First-principles data

Calculations on an O atom (bonded to 2 Ga and 1 Zn; 3.97 Å from the defect) at an O vacancy holding one H (charge +1; as H on metal; the missing O was bonded to 2 Ga and 1 Zn; nearest metals Ga at 1.7 Å, Zn at 2.2 Å, Ga at 2.9 Å, Ga at 3.0 Å and Zn at 3.3 Å) in amorphous In-Ga-Zn oxide (In:Ga:Zn = 1:2:1) with LAK on r2SCAN geometries (remark: such values missed their lab check; a learned potential made the glass; includes a lasting rearrangement of the glass) yield a quadrupole coupling C_Q of ¹⁷O of -4.39 MHz. With r2SCAN, we obtain for an O atom (neighbours Zn at 1.94 Å (which has 4 O), Zn at 2.02 Å (4 O), Zn at 2.07 Å (4 O), Zn at 2.10 Å (4 O), Zn at 2.28 Å (5 O); 2.67 Å from the defect) at interstitial H (charge -1; as H on metal; nearest metals Zn at 1.7 Å, Zn at 1.8 Å, Zn at 2.8 Å, Zn at 3.3 Å and Zn at 3.4 Å) in gallium zinc oxide (amorphous, 1 Ga per 5 Zn) (remark: such values missed their lab check; a learned potential made the glass; usually not the lowest form at this charge) a quadrupole coupling C_Q of ¹⁷O of 1.41 MHz and a field-gradient asymmetry η of 0.55. With r2SCAN with semicore states, we obtain for an O atom (bonded to 4 Zn at 1.94 to 2.00 Å) in a-In–Ga–Zn–O with cation ratio In:Ga:Zn = 5:1:6 (non-defective cell, melt-quench realization 6) (remark: such values missed their lab check; a learned potential made the glass) a quadrupole coupling C_Q of ¹⁷O of -1.99 MHz. With r2SCAN with semicore states, we obtain for an O atom (bonded to 4 Zn at 1.94 to 2.03 Å) in a-In–Ga–Zn–O with cation ratio In:Ga:Zn = 1:3:6 (non-defective cell, melt-quench realization 6) (remark: such values missed their lab check; a learned potential made the glass) a quadrupole coupling C_Q of ¹⁷O of -3.06 MHz. Calculations on an O atom (of a hydroxyl; neighbours In at 2.18 Å (which has 6 O), In at 2.19 Å (6 O); H at 0.967 Å; 0.97 Å from the defect) at an O vacancy holding two H (charge +2; as one H on metal and a hydroxyl; the missing O was bonded to 1 Ga and 2 Zn; nearest metals Ga at 1.9 Å, Zn at 2.0 Å, Zn at 2.5 Å, Ga at 3.3 Å and Zn at 3.4 Å) in a-In–Ga–Zn–O with cation ratio In:Ga:Zn = 1:1:2 with HSE06 on r2SCAN geometries (remark: such values missed their lab check; a learned potential made the glass) yield a quadrupole coupling C_Q of ¹⁷O of -6.86 MHz and a field-gradient asymmetry η of 0.70. Calculations on an O atom (bonded to 3 In; 3.97 Å from the defect) at interstitial H (charge -1; as H on metal; nearest metals Ga at 1.6 Å, In at 2.0 Å, In at 3.1 Å, In at 3.3 Å and In at 3.4 Å) in a-In–Ga–Zn–O with cation ratio In:Ga:Zn = 4:1:1 with LAK on r2SCAN geometries (remark: such values missed their lab check; a learned potential made the glass; usually not the lowest form at this charge; includes a lasting rearrangement of the glass) yield a quadrupole coupling C_Q of ¹⁷O of 4.27 MHz. Calculations on an O atom (bonded to 1 Ga and 2 Zn; 3.08 Å from the defect) at an O vacancy with one H 2.9 Å away (charge -1; as H on metal; the missing O was bonded to 3 In; the metals nearest to the vacant site are In at 1.9 Å, In at 1.9 Å, In at 2.0 Å, Zn at 2.9 Å and Ga at 3.5 Å) in amorphous InGaZnO4 (cooled at 3 K/ps) with r2SCAN (remark: such values missed their lab check; a learned potential made the glass; metals trap two of the electrons, and in HSE06 such forms are almost never as stable as charge +1; includes a lasting rearrangement of the glass) yield a quadrupole coupling C_Q of ¹⁷O of 5.04 MHz and a field-gradient asymmetry η of 0.26. Calculations on an O atom (bonded to 2 In and 1 Ga at 1.88 to 2.16 Å) in indium gallium oxide (amorphous, 1 In per 2 Ga) (non-defective cell, melt-quench realization 5) with LAK on r2SCAN geometries (remark: such values missed their lab check; a learned potential made the glass) yield a quadrupole coupling C_Q of ¹⁷O of 3.97 MHz. With LAK on r2SCAN geometries, we obtain for an O atom (bonded to 2 Ga and 1 Zn at 1.84 to 1.98 Å) in amorphous In-Ga-Zn oxide (In:Ga:Zn = 1:3:2) (defect-free, quenched sample 8) (remark: such values missed their lab check; a learned potential made the glass) a quadrupole coupling C_Q of ¹⁷O of 5.18 MHz. With r2SCAN, we obtain for an O atom (of a hydroxyl; neighbours In at 2.23 Å (which has 6 O), In at 2.24 Å (5 O), In at 2.35 Å (6 O); H at 1.027 Å; 1.03 Å from the defect) at interstitial H (charge -1; as a hydroxyl; nearest metals In at 2.3 Å, In at 2.4 Å, In at 2.7 Å, In at 2.9 Å and In at 2.9 Å) in indium gallium oxide (amorphous, 3 In per 1 Ga) (remark: such values missed their lab check; a learned potential made the glass; metals trap two of the electrons, and in HSE06 such forms are almost never as stable as charge +1) a quadrupole coupling C_Q of ¹⁷O of -3.11 MHz and a field-gradient asymmetry η of 0.36. Calculations on an O atom (bonded to 3 Ga; to 4 Ga without the defect; 3.89 Å from the defect) at interstitial H (charge -1; as H on metal; nearest metals Ga at 1.6 Å, Zn at 2.4 Å, Ga at 2.8 Å, Zn at 2.9 Å and Ga at 3.0 Å) in a-In–Ga–Zn–O with cation ratio In:Ga:Zn = 1:4:1 with LAK on r2SCAN geometries (remark: such values missed their lab check; a learned potential made the glass; usually not the lowest form at this charge) yield a quadrupole coupling C_Q of ¹⁷O of -4.06 MHz. With HSE06 on r2SCAN geometries, we obtain for an O atom (bonded to 3 Ga; 2.83 Å from the defect) at an O vacancy (charge 0; the missing O was bonded to 3 Ga; nearest metals Ga at 1.6 Å, Ga at 1.7 Å, Ga at 2.3 Å, Ga at 3.2 Å and Ga at 3.3 Å) in amorphous Ga-Zn oxide (Ga:Zn = 5:1) (remark: such values missed their lab check; a learned potential made the glass; includes a lasting rearrangement of the glass) a quadrupole coupling C_Q of ¹⁷O of 6.05 MHz. Calculations on an O atom (neighbours Ga at 1.90 Å (which has 5 O), In at 2.17 Å (6 O), In at 2.23 Å (4 O), In at 2.41 Å (5 O); 2.73 Å from the defect) at interstitial H (charge -1; as H on metal; nearest metals Zn at 1.7 Å, In at 1.8 Å, Zn at 2.8 Å, Ga at 3.1 Å and In at 3.2 Å) in a-In–Ga–Zn–O with cation ratio In:Ga:Zn = 3:1:1 with HSE06 on r2SCAN geometries (remark: such values missed their lab check; a learned potential made the glass; usually not the lowest form at this charge) yield a quadrupole coupling C_Q of ¹⁷O of 3.15 MHz and a field-gradient asymmetry η of 0.77. With LAK on r2SCAN geometries, we obtain for an O atom (bonded to 2 In, 1 Ga and 1 Zn; 2.96 Å from the defect) at interstitial H (charge -1; as H on metal; nearest metals Ga at 1.6 Å, Ga at 2.9 Å, In at 3.0 Å, Zn at 3.5 Å and Ga at 3.5 Å) in a-In–Ga–Zn–O with cation ratio In:Ga:Zn = 3:2:1 (remark: such values missed their lab check; a learned potential made the glass; usually not the lowest form at this charge) a quadrupole coupling C_Q of ¹⁷O of -1.76 MHz. Calculations on an O atom (bonded to 2 Ga and 1 Zn; 2.42 Å from the defect) at an O vacancy holding two H (charge +2; as one H on metal and a hydroxyl; the missing O was bonded to 1 Ga and 3 Zn; nearest metals Ga at 1.7 Å, Zn at 2.1 Å, Zn at 2.3 Å, Zn at 2.9 Å and Ga at 3.4 Å) in gallium zinc oxide (amorphous, 1 Ga per 2 Zn) with r2SCAN (remark: such values missed their lab check; a learned potential made the glass) yield a quadrupole coupling C_Q of ¹⁷O of 5.46 MHz and a field-gradient asymmetry η of 0.46. With r2SCAN, we obtain for an O atom (bonded to 3 Ga; to 4 Ga without the defect; 2.45 Å from the defect) at an O vacancy with one H 2.4 Å away (charge -1; as H on metal; the missing O was bonded to 4 Ga; the metals nearest to the vacant site are Ga at 1.2 Å, Ga at 1.5 Å, Ga at 3.2 Å, Ga at 3.4 Å and Ga at 3.4 Å) in amorphous Ga2O3 (remark: such values missed their lab check; a learned potential made the glass; metals trap two of the electrons) a quadrupole coupling C_Q of ¹⁷O of 5.33 MHz and a field-gradient asymmetry η of 0.38. With LAK on r2SCAN geometries, we obtain for an O atom (bonded to 2 Ga and 1 Zn; 2.89 Å from the defect) at an O vacancy holding one H (charge -1; as H on metal; the missing O was bonded to 2 Ga and 1 Zn; nearest metals Ga at 1.8 Å, Ga at 1.8 Å, Zn at 2.4 Å, Zn at 3.0 Å and Zn at 3.3 Å) in gallium zinc oxide (amorphous, 1 Ga per 1 Zn) (remark: such values missed their lab check; a learned potential made the glass; metals trap two of the electrons) a quadrupole coupling C_Q of ¹⁷O of 3.93 MHz. With HSE06 on r2SCAN geometries, we obtain for an O atom (bonded to 1 In and 3 Zn; 2.91 Å from the defect) at an O vacancy holding one H (charge +1; as H on metal; the missing O was bonded to 4 Zn; nearest metals Zn at 1.8 Å, Zn at 1.8 Å, Zn at 2.0 Å, Zn at 2.4 Å and Zn at 3.1 Å) in indium zinc oxide (amorphous, 1 In per 2 Zn) (remark: such values missed their lab check; a learned potential made the glass) a quadrupole coupling C_Q of ¹⁷O of -2.75 MHz. Calculations on an O atom (bonded to 3 In and 1 Ga at 1.93 to 2.28 Å) in indium gallium oxide (amorphous, 2 In per 1 Ga) (non-defective cell, melt-quench realization 7) with r2SCAN with semicore states (remark: such values missed their lab check; a learned potential made the glass) yield a quadrupole coupling C_Q of ¹⁷O of 3.18 MHz. With HSE06 on r2SCAN geometries, we obtain for an O atom (bonded to 4 In; 2.63 Å from the defect) at interstitial H (charge -1; as a hydroxyl; nearest metals In at 2.5 Å, In at 2.6 Å, In at 2.8 Å, In at 2.9 Å and In at 3.3 Å) in amorphous In2O3 (remark: such values missed their lab check; a learned potential made the glass; it may ionize in a larger cell; metals trap two of the electrons, and in HSE06 such forms are almost never as stable as charge +1) a quadrupole coupling C_Q of ¹⁷O of 4.40 MHz. Calculations on an O atom (bonded to 1 In and 2 Ga at 1.82 to 2.08 Å) in indium gallium oxide (amorphous, 1 In per 1 Ga) (non-defective cell, melt-quench realization 8) with r2SCAN with semicore states (remark: such values missed their lab check; a learned potential made the glass) yield a quadrupole coupling C_Q of ¹⁷O of 5.01 MHz. Calculations on an O atom (bonded to 2 In and 2 Zn; 2.55 Å from the defect) at interstitial H (charge +1; as a hydroxyl; nearest metals Zn at 2.5 Å, In at 2.6 Å, In at 2.6 Å, In at 3.0 Å and Zn at 3.2 Å) in indium zinc oxide (amorphous, 5 In per 1 Zn) with r2SCAN (remark: such values missed their lab check; a learned potential made the glass; the sign means little, as η is near 1) yield a quadrupole coupling C_Q of ¹⁷O of 1.84 MHz and a field-gradient asymmetry η of 0.99. Calculations on an O atom (bonded to 4 In; 3.92 Å from the defect) at an O vacancy holding one H (charge +1; as H on metal; the missing O was bonded to 1 In and 3 Zn; nearest metals Zn at 2.0 Å, In at 2.2 Å, Zn at 2.3 Å, In at 3.0 Å and Zn at 3.1 Å) in indium zinc oxide (amorphous, 1 In per 1 Zn) with HSE06 on r2SCAN geometries (remark: such values missed their lab check; a learned potential made the glass; includes a lasting rearrangement of the glass) yield a quadrupole coupling C_Q of ¹⁷O of -2.04 MHz. With HSE06 on r2SCAN geometries, we obtain for an O atom (bonded to 2 In and 2 Zn; 3.26 Å from the defect) at an O vacancy (charge 0; the missing O was bonded to 1 In and 3 Zn; nearest metals Zn at 1.5 Å, Zn at 2.0 Å, Zn at 2.4 Å, In at 2.5 Å and Zn at 3.1 Å) in amorphous In-Zn oxide (In:Zn = 1:5) (remark: such values missed their lab check; a learned potential made the glass) a quadrupole coupling C_Q of ¹⁷O of -2.40 MHz. Calculations on an O atom (bonded to 1 Ga and 2 Zn; 2.82 Å from the defect) (the lower in coupling of 2 such) at an O vacancy holding two H (charge 0; as two H on metals; the missing O was bonded to 2 Ga and 1 Zn; nearest metals Ga at 2.0 Å, Zn at 2.0 Å, Ga at 2.3 Å, Ga at 3.2 Å and Ga at 3.2 Å) in amorphous Ga-Zn oxide (Ga:Zn = 2:1) with LAK on r2SCAN geometries (remark: such values missed their lab check; a learned potential made the glass) yield a quadrupole coupling C_Q of ¹⁷O of 4.83 MHz. Calculations on an O atom (bonded to 1 In and 2 Ga; 3.46 Å from the defect) at interstitial H (charge -1; as H on metal; nearest metals Zn at 1.7 Å, In at 1.9 Å, In at 2.7 Å, In at 3.3 Å and Ga at 3.3 Å) in a-In–Ga–Zn–O with cation ratio In:Ga:Zn = 5:1:3 with HSE06 on r2SCAN geometries (remark: such values missed their lab check; a learned potential made the glass; usually not the lowest form at this charge) yield a quadrupole coupling C_Q of ¹⁷O of 5.61 MHz. With HSE06 on r2SCAN geometries, we obtain for an O atom (bonded to 3 Ga; 3.73 Å from the defect) at an O vacancy holding two H (charge 0; as two H on metals; the missing O was bonded to 3 Ga; nearest metals Ga at 2.0 Å, Ga at 2.1 Å, Ga at 2.5 Å, Ga at 3.4 Å and In at 3.5 Å) in indium gallium oxide (amorphous, 1 In per 5 Ga) (remark: such values missed their lab check; a learned potential made the glass) a quadrupole coupling C_Q of ¹⁷O of 6.03 MHz. Calculations on an O atom (bonded to 4 In; to 3 In without the defect; 2.52 Å from the defect) at an O vacancy holding two H (charge 0; as two H on metals; the missing O was bonded to 3 In and 1 Zn; nearest metals In at 2.0 Å, In at 2.1 Å, In at 2.4 Å, Zn at 2.7 Å and In at 3.3 Å) in indium zinc oxide (amorphous, 2 In per 1 Zn) with r2SCAN (remark: such values missed their lab check; a learned potential made the glass) yield a quadrupole coupling C_Q of ¹⁷O of 2.68 MHz and a field-gradient asymmetry η of 0.82. With r2SCAN, we obtain for an O atom (bonded to 4 Zn; 3.24 Å from the defect) at an O vacancy with one H 2.4 Å away (charge -1; as H on metal; the missing O was bonded to 1 In and 3 Zn; the metals nearest to the vacant site are In at 1.7 Å, Zn at 1.8 Å, Zn at 2.0 Å, Zn at 2.3 Å and In at 3.3 Å) in indium zinc oxide (amorphous, 1 In per 3 Zn) (remark: such values missed their lab check; a learned potential made the glass; it may ionize in a larger cell; metals trap two of the electrons, and in HSE06 such forms are almost never as stable as charge +1) a quadrupole coupling C_Q of ¹⁷O of 2.10 MHz and a field-gradient asymmetry η of 0.75. Calculations on an O atom (bonded to 4 Zn; 3.69 Å from the defect) at interstitial H (charge -1; as a hydroxyl; nearest metals Zn at 2.5 Å, Zn at 2.6 Å, Zn at 2.6 Å, Ga at 2.7 Å and In at 2.7 Å) in a-In–Ga–Zn–O with cation ratio In:Ga:Zn = 2:1:3 with HSE06 on r2SCAN geometries (remark: such values missed their lab check; a learned potential made the glass; it may ionize in a larger cell; metals trap two of the electrons, and in HSE06 such forms are almost never as stable as charge +1) yield a quadrupole coupling C_Q of ¹⁷O of -2.33 MHz. Calculations on an O atom (bonded to 4 In at 2.17 to 2.23 Å) in a-In–Ga–Zn–O with cation ratio In:Ga:Zn = 2:3:1 (non-defective cell, melt-quench realization 7) with LAK on r2SCAN geometries (remark: such values missed their lab check; a learned potential made the glass) yield a quadrupole coupling C_Q of ¹⁷O of 1.06 MHz. With HSE06 on r2SCAN geometries, we obtain for an O atom (bonded to 3 In; 2.02 Å from the defect) at an O vacancy (charge +2; the missing O was bonded to 2 In and 1 Zn; nearest metals In at 2.4 Å, Zn at 2.5 Å, In at 2.6 Å, In at 3.3 Å and In at 3.6 Å) in amorphous In-Ga-Zn oxide (In:Ga:Zn = 10:1:1) (remark: such values missed their lab check; a learned potential made the glass; the structure isn't a minimum in HSE06; includes a lasting rearrangement of the glass) a quadrupole coupling C_Q of ¹⁷O of -3.59 MHz.